Within r2SCAN+rVV10, a loss peak (mostly the O-H stretch of OH bonded to Si) in the infrared difference spectrum (after less before, reacting groups only, field normal to the surface, 20 cm-1 line width) of the step O-H* + SiMe3(NEt2) → O-SiMe2(NEt2)* + CH4 on a-SiO2 (4.1 OH/nm²) (1.5 nm² cell) (remark: not checked against measurements; one small patch, and a learned potential made the glass; the product may have lower forms) is found to have an integrated IR intensity of a single line as high as the loss peak, per cell of 60 km/mol.
Within r2SCAN+rVV10, a loss peak (mostly the Si-H stretch of SiH bonded to three Rh) in the infrared difference spectrum (after less before, reacting groups only, field normal to the surface, 20 cm-1 line width) of the step SiH3* → SiH2* + H* (earlier: SiH4 dissociates at its bond to H) on bare Rh(111) (1.0 nm² cell) (remark: not checked against measurements; two H had left the Si atom beforehand, which the equation doesn't show; the product may have lower forms) is found to have an integrated IR intensity of a single line as high as the loss peak, per cell of 38 km/mol.
A loss peak (mostly the antisymmetric N-C stretch of CH2 bonded to C and N) in the infrared difference spectrum (after less before, reacting groups only, field normal to the surface, 20 cm-1 line width) of the step O-SiH2(NEt2)* + H2O → O-SiH2(OH)* + HNEt2 (earlier: SiH2(NEt2)2 binds at O-H and loses NEt2 as HNEt2) on a-InGaZnO4 (6.9 OH/nm²) (1.2 nm² cell) was studied in r2SCAN+rVV10 (remark: not checked against measurements; one small patch, and a learned potential made the glass; the product may have lower forms), where its integrated IR intensity of a single line as high as the loss peak, per cell equals 16 km/mol.
Within r2SCAN+rVV10, a loss peak (mostly the C-H stretch of CH3 bonded to C; the higher in wavenumber of 2 such) in the infrared difference spectrum (after less before, reacting groups only, field normal to the surface, 20 cm-1 line width) of the step Et* + H* → C2H6 (earlier: C2H6 dissociates at a bond to H) on clean Mo(110) (1.1 nm² cell) (remark: not checked against measurements; the product may have lower forms) is found to have an integrated IR intensity of a single line as high as the loss peak, per cell of 6.6 km/mol.